Simulation summary

compound  symmetry  theory  remark  result
YPt6B2  P6/mmm, hexagonal  SevenNet-0 (machine-learned potential)  -  elastic tensor component C44 5.97 GPa; Hill-averaged Poisson ratio 0.434
RbScCdBr6  P312, trigonal  MACE-MPA-0 (machine-learned potential)  -  elastic tensor component C44 2.97 GPa; Hill-averaged Poisson ratio 0.312; isotropic aggregate VP 2.143 km s⁻¹; transverse elastic wave velocity in the polycrystal 1.121 km s⁻¹; Debye temperature from elastic wave velocities 110.0 K
WMoRh6  P-6m2  MACE-MPA-0 (machine-learned potential)  -  elastic tensor component C44 123.4 GPa; Hill-averaged Poisson ratio 0.295; isotropic aggregate VP 6.293 km s⁻¹; transverse elastic wave velocity in the polycrystal 3.395 km s⁻¹; Debye temperature from elastic wave velocities 464.5 K
PdCuPO  P4/nmm, tetragonal  MACE-MPA-0 (machine-learned potential)  -  elastic tensor component C44 21.92 GPa; Hill-averaged Poisson ratio 0.352; isotropic aggregate VP 4.892 km s⁻¹; transverse elastic wave velocity in the polycrystal 2.340 km s⁻¹; Debye temperature from elastic wave velocities 314.0 K
Sr3V2O6  I4/mmm, tetragonal  DFT-PBEsol  doubtful  elastic tensor component C44 65.21 GPa; Hill-averaged Poisson ratio 0.253; isotropic aggregate VP 6.696 km s⁻¹; transverse elastic wave velocity in the polycrystal 3.849 km s⁻¹; Debye temperature from elastic wave velocities 539.6 K
Sc3TiSn2N2  P3m1, trigonal  MACE-MPA-0 (machine-learned potential)  -  elastic tensor component C44 71.89 GPa; Hill-averaged Poisson ratio 0.228; isotropic aggregate VP 6.011 km s⁻¹; transverse elastic wave velocity in the polycrystal 3.570 km s⁻¹; Debye temperature from elastic wave velocities 462.7 K
SnSi5C6  P31m, trigonal  PET-MAD-S 1.6 (machine-learned potential)  -  elastic tensor component C44 132.5 GPa; Hill-averaged Poisson ratio 0.186; calculated Vickers hardness (empirical relation) 23.83 GPa; isotropic aggregate VP 9.998 km s⁻¹; transverse elastic wave velocity in the polycrystal 6.212 km s⁻¹; Debye temperature from elastic wave velocities 911.0 K
V3Rh2Pt  P4/mmm, tetragonal  SevenNet-0 (machine-learned potential)  -  elastic tensor component C44 75.38 GPa; Hill-averaged Poisson ratio 0.408; isotropic aggregate VP 5.250 km s⁻¹; transverse elastic wave velocity in the polycrystal 2.073 km s⁻¹; Debye temperature from elastic wave velocities 290.6 K
Mg2ScAu  F-43m, cubic  DFT-HSE06  -  elastic tensor component C44 66.14 GPa; Hill-averaged Poisson ratio 0.272; isotropic aggregate VP 4.423 km s⁻¹; transverse elastic wave velocity in the polycrystal 2.476 km s⁻¹; Debye temperature from elastic wave velocities 306.0 K
Cd2Hg2SeTe3  P3m1, trigonal  MACE-MPA-0 (machine-learned potential)  -  elastic tensor component C44 10.41 GPa; Hill-averaged Poisson ratio 0.343; isotropic aggregate VP 2.828 km s⁻¹; transverse elastic wave velocity in the polycrystal 1.383 km s⁻¹; Debye temperature from elastic wave velocities 140.8 K
Ti3W3Ge2Si  P-62m, hexagonal  MACE-MPA-0 (machine-learned potential)  -  elastic tensor component C44 103.4 GPa; maximum zone-centre phonon frequency ω_max of the modelled cell 489.8 cm-1; Hill-averaged Poisson ratio 0.307; isotropic aggregate VP 5.604 km s⁻¹; transverse elastic wave velocity in the polycrystal 2.960 km s⁻¹; Debye temperature from elastic wave velocities 394.8 K
BaPtZnIn  R3m, rhombohedral  PET-OMAD-S (machine-learned potential)  -  elastic tensor component C44 11.05 GPa; Hill-averaged Poisson ratio 0.373; isotropic aggregate VP 2.905 km s⁻¹; transverse elastic wave velocity in the polycrystal 1.307 km s⁻¹; Debye temperature from elastic wave velocities 148.6 K